First-principles data

compound  symmetry  system  experiment  method  remark  result
rhombohedral CoNiSi4  R-3m  -  -  GGA-PBE  -  D(E) averaged from about 0.2 eV below to about 0.2 eV above E_F 0.180 states/eV per atom
trigonal Ce2O3 (cerium(III) oxide)  P-3m1  -  -  GGA-PBEsol  doubtful  D(E) averaged from about 0.2 eV below to about 0.2 eV above E_F 1.701 states/eV per atom
tetragonal MnGaGe  P4/nmm  -  ordered moment 1.66 μB (Cu2Sb type, for Mn, M(I) site)  DFT-LDA  -  D(E) averaged from about 0.2 eV below to about 0.2 eV above E_F 0.718 states/eV per atom; spin polarization P close to the Fermi level -53.09 %; maximum local spin moment 1.754 μB
omega-phase titanium  -  (0001) surface, 15.8 Å thin film  -  GGA-PBE  -  D(E) averaged from about 0.2 eV below to about 0.2 eV above E_F 1.161 states/eV per atom
monoclinic TaZrS4  P2/m  2D sheet, 2 ML  -  r2SCAN+rVV10  -  D(E) averaged from about 0.2 eV below to about 0.2 eV above E_F 0.357 states/eV per atom
3R-TaS2  R3m  -  -  optB88-vdW  -  D(E) averaged from about 0.2 eV below to about 0.2 eV above E_F 0.771 states/eV per atom; average Fermi velocity 2.587 10⁵ m/s
monoclinic HfZr2N3  P2_1/m  (100) surface, 11.2 Å thin film  -  GGA-PBE  -  D(E) averaged from about 0.2 eV below to about 0.2 eV above E_F 0.377 states/eV per atom
Fe2O3  R-3c  (0001) surface, 8.8 Å film  -  GGA-PBE  -  D(E) averaged from about 0.2 eV below to about 0.2 eV above E_F 0.778 states/eV per atom; spin polarization P close to the Fermi level -99.09 %; maximum local spin moment 3.553 μB